Calculated properties

* (100) LMP surface (I-4, No. 82), 7.2 Å film: LDA IP 5.86 eV
* Ga2TeSe (R3m, No. 160), 2D slab, 3 layers: LDA (remark: doubtful) IP 4.78 eV